Compound	Symmetry	System	Method	Remark	Result	observed
BaCuSi₂P₃	P2₁/m	O at the P position (O_P), Wyck. 4f, x/a = 0.38, y/b = 0.55, z/c = 0.25	hybrid DFT (HSE06)	-	transition level above valence band (+1/-1) 0.84 eV; transition level below conduction band (+1/-1) 0.29 eV	-
Sr₂CuO₂Br	R3̄m	vacant Br site (Va_Br)	r2SCAN with HSE06 band edges	-	transition level above valence band (+1/0) 2.73 eV; transition level below conduction band (+1/0) 1.46 eV	-
Pb₂SmAl₃O₈	Pn3̄m	Tb at the Sm position (Tb_Sm), Δμ at the growth limit of lowest defect ΔH_f	r2SCAN with HSE06 band edges	further charges may be stable; The perfect crystal gains by a distortion that a defect or a carrier set off in another calculation, so it is probably unstable at 0 K, and these numbers are for the undistorted form	formation energy with Fermi level in mid gap 0.18 eV	-
La2NiMnO6	P21/c	(111) surface, ending in 2 O over 2 O and O, from the bulk band edges	r2SCAN+U	-	ionization potential 6.04 eV	-
CsLa₂CuSe₄(130) slab	Cmcm	terminated by a half layer of Cu over Cs, from the bulk band edges	r2SCAN+rVV10	-	electron affinity 3.01 eV	-
wurtzite CdTe(112̄0) slab	P6₃mc	terminated by CdTe over CdTe, from the bulk band edges	hybrid DFT (HSE06)	-	ionization potential 5.69 eV	CdTe (phase not stated): ionisation energy 5.78 eV (photothreshold)
ordered MgTe₀.₂₅Se₀.₇₅	R3m	interstitial Se (Seᵢ)	hybrid DFT (HSE06)	further charges may be stable	transition level above valence band (0/-2) 2.09 eV; transition level below conduction band (0/-2) 0.36 eV	-
CsC₃N₃Se₃	C2/c	-	r2SCAN+rVV10	-	layer thickness between outermost nuclei 8.49 Å; layer spacing in the crystal 11.16 Å; shortest contact between layers 3.65 Å	-
In₂Mo₃O₁₂(100) slab	Pbcn	terminated by O over O and MoO, from the bulk band edges	DFT (r2SCAN)	-	electron affinity 4.30 eV	-
ordered Ba₀.₅Sr₀.₅O	R3̄m	K at the Ba position (K_Ba)	r2SCAN with HSE06 band edges	further charges may be stable	transition level above valence band (0/-1) 0.66 eV; transition level below conduction band (0/-1) 3.34 eV	-
SrRuTaO₆(101̄1) slab	P312	terminated by O over O and Ru, from the bulk band edges	DFT (r2SCAN)	-	electron affinity 5.18 eV	-
BiAs3S6	P21/m	(001) surface, ending in S over As and S, from the bulk band edges	hybrid DFT (HSE06)	-	electron affinity 4.18 eV	-
SrPtAs(101̄0) slab	P6₃/mmc	terminated by As (out of PtAs) over Pt (out of PtAs) and 2 Sr	DFT (r2SCAN)	-	tensile surface stress averaged over directions 0.1 N/m	-
K₂AuSb(100) slab	Cmcm	terminated by K over AuSb, from the bulk band edges	r2SCAN+rVV10	-	electron affinity 0.86 eV	-
Mg₆TiO₈	Fm3̄m	N at the O position (N_O), 24e site, x = 0.23, y = 0, z = 0, in the growth limit that most favours the defect	r2SCAN with HSE06 band edges	-	formation energy with Fermi level at valence band top (charge +3) 1.25 eV; formation energy with Fermi level at valence band top (charge +2) 1.08 eV; formation energy with Fermi level at valence band top (charge +1) 1.62 eV; formation energy with Fermi level at valence band top (charge 0) 2.89 eV; formation energy with Fermi level at valence band top (charge -1) 5.18 eV	-
kesterite Cu₂ZnSnSe₄	-	Zn-on-Sn antisite defect (Zn_Sn)	r2SCAN with HSE06 band edges	further charges may be stable	unpaired electrons (charge -1) 1; unpaired electrons (charge -2) 0.00	-
sulvanite-type Cu₃NbTe₄	-	interstitial Nb (Nbᵢ)	r2SCAN+rVV10 with HSE06 band edges	-	transition level above valence band (+2/+1) 0.35 eV; transition level below conduction band (+2/+1) 1.17 eV; transition level above valence band (+1/0) 1.03 eV; transition level below conduction band (+1/0) 0.49 eV; transition level above valence band (0/-1) 1.33 eV; transition level below conduction band (0/-1) 0.19 eV	-
YScAg₂Sn₂(101̄0) slab	P3m1	terminated by Sc (out of YSc) over AgSn	DFT (r2SCAN)	-	work function 3.05 eV	-
CrGeTe₃	R3̄	neutral vacant Cr site (Va_Cr), Cr-rich limit	r2SCAN+rVV10	ends as Te on Cr's site beside a vacancy of Te	unrelaxed formation energy 3.28 eV; change of net moment -4 μB	-
Zr₄Co₂In₄Sn(101̄) slab	P2/m	terminated by In over In	DFT (r2SCAN)	-	work function 4.52 eV	-
TiGe₂O₆	C2/c	vacant O site (Va_O), site (0.13, 0.52, 0.44), multiplicity 8, Wyckoff letter f	r2SCAN with HSE06 band edges	-	unpaired electrons (charge +2) 0.00; unpaired electrons (charge 0) 0.00; unpaired electrons (charge -1) 1; unpaired electrons (charge -2) 0.00	-
ordered Mg₀.₂₅Cd₀.₇₅Se	P4̄3m	Ni at the Mg position (Ni_Mg)	r2SCAN+rVV10 with HSE06 band edges	-	unpaired electrons (charge +1) 3; unpaired electrons (charge 0) 2; unpaired electrons (charge -1) 1	-
Si	-	H substitutional (H_Si)	r2SCAN with HSE06 band edges	-	transition level above valence band (+1/0) 0.39 eV; transition level below conduction band (+1/0) 0.75 eV; transition level above valence band (0/-1) 0.92 eV; transition level below conduction band (0/-1) 0.22 eV	Si (Fd-3m): defect level below the conduction band 0.2 eV (for H, donor (0/+), isolated atomic hydrogen), defect level below the conduction band 0.16 eV (for H, donor, DLTS), defect level below the conduction band 0.6 eV (for H, acceptor (0/-), isolated atomic hydrogen), defect level below the conduction band 0.6 eV (for H, acceptor, H0/H- transition, isolated monatomic hydrogen, approximate, capacitance transient)
BaS₂	C2/c	F at the S position (F_S)	hybrid DFT (HSE06)	-	transition level above valence band (+1/-1) 1.09 eV; transition level below conduction band (+1/-1) 1.62 eV	-